When Bi8VSi7O28 (P1) is calculated with r2SCAN meta-GGA, the K0 is 68 GPa.
We ran r2SCAN meta-GGA on intermetallic Sc2PdCu (P4/mmm, #123) and found that its mass per unit volume is 6.20 g cm⁻³, its E_compound − E_competing phases is 2 meV/atom, its cohesive energy (E_coh) is 4.60 eV per atom and its D(EF) is 0.69 per eV per atom.
We ran r2SCAN meta-GGA on cubic antiperovskite PbSr3O and found that its K0 is 47 GPa.
When a (001)-oriented surface of TbRh2Ge2 (terbium rhodium germanide) (I4/mmm, #139) is calculated with RPA, on RPBE's structures, the RPA adsorption energy of CO is -0.72 eV.